Calculated properties

formula & system & functional & remark & net Bader charge of the adsorbate [e] & vacuum energy level shift on adsorption [eV] \\
\hline
MoO2Cl2 on the clean TiO2-terminated tetragonal SrTiO3(001) surface & molecular adsorbate, areal density 0.83 nm⁻² & r2SCAN+rVV10 & the real surface's reconstruction is left out; at best metastable, as a reacted form is lower in r2SCAN+rVV10 & -0.26 & 0.86 \\